Calculated properties

- Co [P6_3/mmc, hexagonal], step along [0001] on the (10-10) surface, vicinal surface: (3-1-20), unreconstructed, step height: one layer, terrace width: 6.1 Å, terrace termination: short d12, edge termination: 2nd lowest PBEsol energy, min. CN: 5 (Co): DFT-PBEsol reduction in step energy per period due to relaxation 128 meV, total coordination deficit per step period relative to the terraces (r_cut = 2.92 Å) 5, period along the step edge 3.96 Å, ledge height 2.13 Å
- MoSi2, step along [1-10] on the (110) surface, C11b structure, unreconstructed single-layer step on the vicinal (3 3 -2) surface, 11.7 Å terraces, second-lowest-energy edge termination (PBEsol, midway chemical potentials), least-coordinated atom Si with 5 neighbours, stoichiometric: DFT-PBEsol reduction in step energy per period due to relaxation 200 meV, total coordination deficit per step period relative to the terraces (r_cut = 3.13 Å) 4, period along the step edge 4.51 Å, ledge height 2.26 Å